- InGaZnO4 in the amorphous phase, In atom (bonded to 5 O; 3.87 Å from the defect) at interstitial H (charge -1; as H on metal; nearest metals Zn at 1.6 Å, Ga at 1.8 Å, Ga at 2.7 Å, In at 3.1 Å and Ga at 3.3 Å): r2SCAN (remark: not checked against measurements; a learned potential made the glass; usually not the lowest form at this charge; without the cell's charged background, about 0.2 eV higher per unit of positive charge; with the core hole its sign may differ) In 1s binding energy shift in the initial-state approximation, relative to the In mean in the pristine film 0.26 eV, change in the atom's initial-state In 1s binding energy on introducing the defect -0.13 eV